First-principles data

a-HfO2 with a surface OH coverage of 6.7 per nm², reaction O-H* + HfCp2Me2 → O-Hf(C5H5)2Me* + CH4 (HfCp2Me2 = bis(cyclopentadienyl)dimethylhafnium) at a full inhibitor layer of aniline (bound by aniline + OH* → C6H6N* + H2O; 4.2 per nm²), at a gas pressure of 10 Pa, in a 1.19 nm² simulation cell / transition-state theory on optB88-vdW//r²SCAN+rVV10 (remark: not checked against measurements; from a constrained structure, not a true saddle; one patch of a glass that a learned potential made; with estimated vibrations) / log10 of the rate constant of the reaction from the adsorbed state in s⁻¹ (250 °C): -45.8
wurtzite AlN with Mg on 8.33% of the cation sites and Ge on 8.33% of the cation sites, stress-free, one quasi-random Al40Mg4Ge4N48 cell / r²SCAN+rVV10 / longitudinal sound speed along c at open circuit: 10.51 km/s
AlMe2Cl adsorbed on AlN(0001), with three F for every four top Al atoms, adsorbed without dissociation, 1.00/nm² / r²SCAN+rVV10 (remark: the slab has an unscreened polarization field; at best metastable, as a reacted form is lower in r2SCAN+rVV10; a bond of the surface opens) / shortest bond from adsorbate Cl to surface Al: 2.27 Å / shortest bond from adsorbate C to surface Al: 2.10 Å / shortest bond from adsorbate Al to surface F: 1.77 Å / largest change in Al-Cl bond length on adsorption: 0.151 Å / largest change in Al-C bond length on adsorption: 0.061 Å / largest change in C-H bond length on adsorption: 0.013 Å
hydroxylated anatase TiO2(001), with 4.7 terminal OH per nm², after replacing 4.7 OH per nm² by F, 1.28 nm² cell / r²SCAN+rVV10 / number of broken back bonds in the cell: 0.0
P at the Σ13 (431)[-111] symmetric tilt grain boundary in bcc Mo, 0.99 solute atoms per nm² / r²SCAN (remark: this method missed its lab check) / segregation energy from its most stable site in bulk Mo (negative if bound) (most stable site): -1.50 eV
gas-phase dissociative electron attachment e⁻ + Al(NEt2)2 → Al(NEt2) + NEt2⁻ / PBE0-D3(BJ)//ωB97X-D3(BJ) (remark: not checked against measurements) / thermochemical threshold energy at 0 K: 1.35 eV
gas-phase ion-pair formation e⁻ + Si(allyl)(OMe)3 → Si(OMe)3⁺ + allyl⁻ + e⁻ / PBE0-D3(BJ)//ωB97X-D3(BJ) (remark: not checked against measurements) / thermochemical threshold energy at 0 K: 9.02 eV
compositionally disordered face-centered cubic Cu0.75Au0.25 / r²SCAN / lattice constant a: 3.744 Å / mean Au-Au bond length: 2.793 Å / mean Au-Cu bond length: 2.675 Å / mean Cu-Cu bond length: 2.617 Å
ruthenium (Ru) in P63/mmc, no. 194, freestanding 1.71 nm (0001) film, thickness: 8 atomic layers, adsorbate: O (ordered, top side only), coverage: 7.9 atoms/nm² / r²SCAN (remark: this method missed its lab check on elements' work functions) / work function (mean of the top and bottom faces): 5.39 eV
gaseous chlorine monofluoride (ClF), F atom (bonded to Cl), molecule in vacuo / r²SCAN ΔSCF on r²SCAN+rVV10 geometries / core-level F 1s binding energy (from the vacuum level, calibrated to one measured line): 694.48 eV / core-level F 1s binding-energy shift (relative to F bonded to H in gaseous HF): 0.17 eV / initial-state part of the F 1s shift (relative to F bonded to H in gaseous HF): 1.82 eV / final-state (screening) part of the F 1s shift (relative to F bonded to H in gaseous HF): -1.65 eV
gas-phase dissociative electron attachment e⁻ + AsH2(OMe) → AsH2 + OCH3⁻ / ωB97M-V//ωB97X-D3(BJ) (remark: not checked against measurements) / thermochemical threshold energy at 0 K: 1.31 eV
gaseous Ru(cyclo[C(CH(CH3)2)CHCHC(CH2)CHCH])(tmm), tmm: trimethylenemethane / ωB97X-D3(BJ) / dipole moment: 2.05 D
amorphous In-Zn-O with In:Zn = 1:2, O atom (bonded to 2 In and 2 Zn; 3.01 Å from the defect) at an O vacancy holding two H (charge +2; as one H on metal and a hydroxyl; the missing O was bonded to 2 In and 2 Zn; nearest metals Zn at 1.9 Å, In at 2.0 Å, In at 2.3 Å, Zn at 3.0 Å and Zn at 3.5 Å) / HSE06 on r²SCAN geometries (remark: such values missed their lab check; a learned potential made the glass) / quadrupole coupling C_Q of ¹⁷O: 2.80 MHz
wurtzite-type GaN with scandium substituted on 41.7% of the cation sites, (0001)-oriented film at 0% biaxial strain, single Ga28Sc20N48 special quasirandom structure, monodomain / r²SCAN+rVV10 (remark: not checked against measurements) / elastic constant C11: 275 GPa / elastic constant C12: 143 GPa / elastic constant C13: 129 GPa / elastic constant C33: 201 GPa / elastic constant C44: 76 GPa
wurtzite Al0.67Sc0.33N with silicon substituted on 6.25% of cation sites and a compensating cation-vacancy concentration of 2.08% of cation sites, 0 GPa, Al28Sc16Si3N48 quasirandom supercell, single configuration / r²SCAN+rVV10 / volume per cation site: 22.90 Å³ / c/a ratio: 1.545 / mean internal parameter u: 0.3948
clean W(110), reaction [S]* + Ru(tmm)(CO)3 → [S]Ru(tmm)(CO)2* + CO (Ru(tmm)(CO)3 = tricarbonyl(trimethylenemethane)ruthenium) at a full inhibitor layer of butanethiol (bound by BuSH → C4H9* + S* + ½ H2; 2.7 per nm²), surface cell area 1.48 nm² / optB88-vdW//r²SCAN+rVV10 (remark: not checked against measurements) / reaction energy (from the separated reactants to the adsorbed products): -0.19 eV / reaction energy (from the separated reactants to the separated products): 0.54 eV